Formula & System & Method & Remark & Result \\
\hline
clean θ-TaN(0001) slab terminated in Ta & ordered monolayer of the amine C12H27N (R-NH2 → RNH2*, R = dodecyl), 3.84 × 10¹⁴ molecules/cm², 2 per cell & r²SCAN+rVV10 on rev-vdW-DF2 geometries & this kind of calculation missed its lab check; such changes were mostly too negative & work function shift relative to the uncoated surface -2.71 eV \\
bare Rh(111) & ordered monolayer of the phosphonic acid C6H7O3P (R-PO(OH)2 → RPO3* + H2, R = phenyl), 4.6 molecules per nm², 2 per cell & rev-vdW-DF2 & this kind of calculation missed its lab check; such changes were mostly too negative & work function shift relative to the uncoated surface -1.35 eV \\
clean β-Ga$_2$O$_3$(010) & ordered monolayer of C6H6O (R-OH → RO* + H*, R = phenyl, H* on a surface anion), 2.91 × 10¹⁴ molecules/cm², 2 per cell & BEEF-vdW on rev-vdW-DF2 geometries & this kind of calculation missed its lab check; such changes were mostly too negative & work function change upon coating (vacuum level shift, no band bending) -0.96 eV \\
clean NiAl(110) & ordered monolayer of the phosphonic acid C10H6F17O3P (R-PO(OH)2 → RPO3H* + ½ H2, R = 1H,1H,2H,2H-perfluorodecyl), 2.89 × 10¹⁴ molecules/cm², 1 per cell & rev-vdW-DF2 & this kind of calculation missed its lab check; such changes were mostly too negative & work function shift relative to the uncoated surface -0.07 eV \\
pristine (110) surface of rutile GeO$_2$ & ordered monolayer of C6H6O (R-OH → RO* + H*, R = phenyl, H* on a surface anion), 4.2 × 10¹⁴ molecules/cm², 3 per cell & r²SCAN+rVV10 on rev-vdW-DF2 geometries & this kind of calculation missed its lab check; sensitive to the slab's thickness; such changes were mostly too negative; protons moved, so the layer isn't quite the equation's product & work function change upon coating (vacuum level shift, no band bending) -1.61 eV \\
clean ($\bar{1}$11) surface of monoclinic ZrO$_2$ & ordered monolayer of the phosphonic acid C11H26NO3P (R-PO(OH)2 → RPO3H* + H*, R = 11-aminoundecyl, H* on a surface anion), 2.25 × 10¹⁴ molecules/cm², 1 per cell & BEEF-vdW on rev-vdW-DF2 geometries & this kind of calculation missed its lab check; such changes were mostly too negative; protons moved, so the layer isn't quite the equation's product & work function change upon coating (vacuum level shift, no band bending) -1.36 eV \\
Al(111) (clean surface) & ordered monolayer of the carboxylic acid C7HF5O2 (R-COOH → RCOO* + ½ H2, R = pentafluorophenyl), 4.15 × 10¹⁴ molecules/cm², 2 per cell & rev-vdW-DF2 & this kind of calculation missed its lab check; such changes were mostly too negative; a thicker slab binds a little more weakly & work function shift relative to the uncoated surface 0.23 eV \\
clean AlN(10$\bar{1}$0) & ordered monolayer of the alcohol C10H5F17O (R-OH → RO* + H*, R = 1H,1H,2H,2H-perfluorodecyl, H* on a surface anion), 2.59 × 10¹⁴ molecules/cm², 2 per cell & rev-vdW-DF2 & this kind of calculation missed its lab check; such changes were mostly too negative & work function change upon coating (vacuum level shift, no band bending) -0.65 eV \\